Calculated properties

In4BAs3Sb2 in R3m / PBEsol (remark: without LO-TO splitting) / highest phonon wavenumber at q = 0 (without LO–TO splitting): 581 cm⁻¹
Al₃VZr₂ in #166, uniaxial strain ∥ [0001]: +2.4% / PET-OMat-S (machine-learned potential) (remark: without LO-TO splitting) / highest phonon wavenumber at q = 0 (without LO–TO splitting): 446 cm⁻¹